monoclinic RuCoSi₂ (P2₁), -4.5% biaxial (001) strain at constant perpendicular cell length | DFT (PBEsol) | average nearest-neighbor distance ⟨dNN⟩ 2.275 angstrom | minimum distance from Co to its nearest neighbors 2.274 angstrom | longest Co bond length in the first coordination shell 2.785 angstrom